r2SCAN run on Ag2SSeTl2 (Ima2) finished: computed band gap = 0.72 eV